Within r2SCAN+rVV10, the Wulff shape of cubic (Fm-3m) HfO2 (bare, built from the faces (100), (110), (111)) (remark: not checked against measurements; rests on films that keep their phase only while their symmetry is held) is found to have an area share of the (111) faces of 100 %, an area share of the (100) faces of 0.0 % and an area share of the (110) faces of 0.0 %.
the Wulff shape of cubic P-43m ZrO2 (bare, built from the faces (111)) was studied in r2SCAN+rVV10 (remark: not checked against measurements; rests on films that keep their phase only while their symmetry is held), where its area share of the (111) faces equals 100 %.